First-principles data

HCOOH adsorbed on hydroxylated bixbyite In2O3(111), with 3.4 bridging OH per nm², coverage 0.56 per nm², reacted: split into CHO2 (on In) and H (on O), 1 O-H bond opened
functional: rev-vdW-DF2//r2SCAN+rVV10
remark: not checked against measurements; other products may be lower
adsorption energy of the reacted state relative to the gas-phase molecule (negative if exothermic): -1.40 eV

wurtzite GaN, substitutional O on the N site paired with substitutional Li on the Ga site (ON–LiGa), total magnetization (μB): 2 for q = +1, 1 for q = 0
functional: DFT-HSE06
remark: the carrier changes its orbital on the way; from an extrapolated curve; such barriers missed their lab check, and real ones can be far lower
electron capture barrier from Marcus theory (initial charge state +1): 2.43 eV
hole capture barrier Eb (classical, CCD, initial charge state q = 0): 0.08 eV
activation barrier for capture of a hole at charge 0, Marcus model: 0.08 eV

alpha-cristobalite SiO2 (101) surface, single silanol coverage 4.9 /nm², reaction O-V(NMe2)3* + H2O → O-V(NMe2)2(OH)* + HNMe2 (co-reactant's ligand exchange; following O-H* + V(NMe2)4 → O-V(NMe2)3* + HNMe2; the grafted V is bonded to one O of the surface), 1.63 nm² surface cell
functional: transition-state theory on ωB97M-V//r2SCAN+rVV10 with a CCSD(T) cluster correction
remark: r2SCAN+rVV10 missed its lab check on barriers; the products lie above the transition state; the reference surface isn't in its lowest form; the reference surface relaxed to a lower form
log10 of the reaction rate per free site in s⁻¹ from the gas at 1 Torr and 100 °C: 3.3
log10 of the reaction rate per free site in s⁻¹ from the gas at 1 Torr and 200 °C: 2.8
log10 of the reaction rate per free site in s⁻¹ from the gas at 1 Torr and 300 °C: 2.5
log10 of the reaction rate per free site in s⁻¹ from the gas at 1 Torr and 400 °C: 2.3
log10 of the rate constant in s⁻¹ from the adsorbed state at 100 °C: 8.2
log10 of the rate constant in s⁻¹ from the adsorbed state at 200 °C: 9.0

H-passivated 4H-SiC(000-1), one H on each outermost C, after 6.1 HF per nm² have been taken up, reaction HF(g) → HF(surface, split or whole), 0.98 nm² surface cell
functional: rev-vdW-DF2//r2SCAN+rVV10
remark: r2SCAN+rVV10 missed its lab check on metals; a rebuilt layer, which a real surface needn't reach; on the hexagonally stacked one of this polytype's two terraces
mean energy change of the reaction on going from zero to this coverage: -1.14 eV
mean energy of reaction for raising the coverage from 4.1 per nm² to this value: -1.25 eV